First-principles data

At the LAK on r2SCAN geometries level, an In atom (bonded to 6 O; 3.89 Å from the defect) at an O vacancy holding one H (charge +1; as H on metal; the missing O was bonded to 2 In and 2 Zn; nearest metals Zn at 1.9 Å, In at 2.0 Å, In at 2.4 Å, Zn at 2.5 Å and Zn at 3.8 Å) in amorphous InGaZnO₄ (remark: such values missed their lab check, which had only other elements; a learned potential made the glass) shows an indium-115 quadrupolar coupling C_Q of 279 MHz.